DFT results

Within optB88-vdW, Nb4Si3GeSe4 (I-42m) is found to have a mean atomic volume of 19.3 Å^3/atom.
trigonal zinc silicon nitride (P3m1, trigonal) was studied in DFT-r2SCAN, where its mean atomic volume equals 10.5 Å^3/atom.
Within MACE-MPA-0 (machine-learned potential), Ba3Zn2Sb4 (C2/m) is found to have a mean atomic volume of 34.3 Å^3/atom.
tetragonal AgLiAl2Se4 (I-4, tetragonal) was studied in DFT-PBEsol, where its mean atomic volume equals 23.4 Å^3/atom.
Within DFT-HSE06, cubic La2AgSi (Fm-3m, cubic) is found to have a mean atomic volume of 26.5 Å^3/atom.
rhombohedral LaYS2 (R3m, rhombohedral) was studied in vdW-DF3-opt1, where its mean atomic volume equals 22.9 Å^3/atom.
Within MACE-MPA-0 (machine-learned potential), TaAu3 (P-6m2) is found to have a mean atomic volume of 18.0 Å^3/atom.
Within r²SCAN-L, tetragonal Ta3W2 (I4/mmm, tetragonal) is found to have a mean atomic volume of 17.2 Å^3/atom.
Within DFT-PBEsol, hexagonal AuPt (P-6m2, hexagonal) is found to have a mean atomic volume of 19.7 Å^3/atom.
rhombohedral Pb4SnS5 (R-3m, rhombohedral) was studied in DFT-r2SCAN, where its mean atomic volume equals 26.2 Å^3/atom.
trigonal Fe2Co3Ge (P-3m1, trigonal) was studied in HSEsol, where its mean atomic volume equals 11.4 Å^3/atom.
Within DFT-PBEsol, tetragonal Mg2ZnN2 (I4/mmm, tetragonal) (at 12 GPa) is found to have a mean atomic volume of 10.9 Å^3/atom.